| formula | symmetry | system | method | remark | result | lab value |
|---|---|---|---|---|---|---|
| ordered Ge0.625Si0.375 | Cm | - | GFN1-xTB (tight binding) | - | volume per atom 23 Å³ per atom | - |
| Au2InSn | R3m | - | HSE06 hybrid DFT | doubtful | mean carrier speed at the Fermi energy 11.82 10⁵ m/s | - |
| Cr2FeIr9 | P-3m1 | - | MACE-MPA-0 (machine-learned potential) | - | formation energy per atom -0.2 eV atom⁻¹ | - |
| W3Si4 | I4/mmm | - | optB88-vdW | doubtful: it includes the strain energy of another functional's geometry | formation energy per atom -0.2 eV atom⁻¹ | - |
| Ca3CdF8 | Pm-3m | - | HISS+SOC | - | volume per atom 13 Å³ per atom | - |
| ZnTiF6 | Fm-3m | - | PET-MAD-S 1.6 (machine-learned potential) | without LO-TO splitting | maximum zone-center phonon frequency (no LO-TO splitting) 660 cm-1 | - |
| Cu3Pt | I4/mmm | - | WC | - | volume per atom 12 Å³ per atom | - |
| ZnSnBi2 | I-42d | - | r2SCAN meta-GGA | - | DOS near E_F (about ±0.2 eV) 0.056 states/eV per atom | - |
| TaWMo2 | C2/m | - | HSE06 hybrid DFT | - | formation energy per atom -0.1 eV atom⁻¹ | - |
| K2HfH6 | P-62m | +1.5% (0001) biaxial strain | PET-MAD-S 1.6 (machine-learned potential) | - | strain energy 1.584 meV per atom; average in-plane stress (σ_xx + σ_yy)/2 (tensile > 0) 1.337 GPa | - |
| ordered Hf0.5Zr0.5Ni | Amm2 | - | DFT (PBEsol) | without LO-TO splitting | maximum zone-center phonon frequency (no LO-TO splitting) 227 cm-1 | - |
| SrCaCdS3 | C2/c | - | r2SCAN meta-GGA | - | volume per atom 24 Å³ per atom | - |
| SrPd2Si2 | I4/mmm | - | r2SCAN meta-GGA | - | phonon-induced electrical resistivity parallel to the basal plane at 300 K 26.24 uOhm cm; 300 K lattice-scattering resistivity along c 19.05 uOhm cm; total EPC strength λ 0.578; mean free path of electrons at 300 K 5.345 nm | - |
| TiTeSe2S2 | P-1 | - | r²SCAN+D3(BJ) | - | a-axis lattice constant 6.962 Å; lattice constant b 7.064 Å; length of lattice vector c 7.307 Å; density 4.675 g/cc; ⟨d_NN⟩ 2.525 Å; minimum first-shell distance around S 2.450 Å | - |
| BaAgP | P-6m2 | -4.5% uniaxial strain along [0001], other dimensions held | HSE06 hybrid DFT | - | ⟨d_NN⟩ 2.844 Å; minimum first-shell distance around P 2.579 Å; maximum first-shell bond length around phosphorus 2.579 Å | - |
| Co3Si | Pm-3m | - | PBEsol+SOC | - | computed E_g 0.0 eV | Co3Si (phase not stated): band gap = 0 eV (metallic, no gap) |